First-principles data

| Crystal | Symmetry | Method | Enthalpy of mixing ΔH_mix from the Cmcm end members Sr3TaN3 and Ba3TaN3 [meV atom⁻¹] |
|---|---|---|---|
| BaSr2TaN3 | Amm2 | hybrid DFT (HSE06) | 21.94 |